Simulation summary

Na2TiPoO6 (R-3) by r2SCAN → average volume per atom 11.8 Å^3/atom
Co6Ni16Si7 (I4/mmm) by r2SCAN → average volume per atom 11.2 Å^3/atom
Cs2CaScI6 (P-6m2) by HSE06 → calculated direct gap Eg^dir 1.47 eV, calculated electronic band gap Eg with SOC included 1.25 eV
KInBr2 (Pnma), gap: G0W0, wavelength: 589, thickness: 500 by G0W0 from r2SCAN → calculated G0W0 band gap used for the scissor correction of the spectrum 4.12 eV
Fe2(NH3)2S3 (R32) by r2SCAN → calculated direct gap Eg^dir 1.68 eV
Cs3TiS4 (Pmm2) by r2SCAN+rVV10 → average volume per atom 32.9 Å^3/atom
YbLuGa4 (P-3m1) by r2SCAN → bulk modulus 67 GPa
Cs2CaTa2O7 (I4/mmm) by r2SCAN+rVV10 → ΔHf -2.98 eV atom⁻¹
Cd3C2Se2I4 (Pm) by HSE06 → calculated Eg 2.66 eV
KGd2N2 (I4/mmm) by r2SCAN, from the elastic constants → vL (polycrystal) 3.76 km s⁻¹, transverse elastic wave velocity vt of the polycrystalline material 2.30 km s⁻¹, Debye characteristic temperature from elastic data 237 K
YNpCN (P4/nmm) by r2SCAN → modulus of rigidity 86 GPa, Young modulus 216 GPa
Y2Rh3PtSi4 (Ibam) by r2SCAN → density ρ 8.05 g/cm^3, decomposition energy (negative if stable) 25 meV/atom, energy of cohesion 6.06 eV atom⁻¹, total DOS at the Fermi energy 0.39 per eV per atom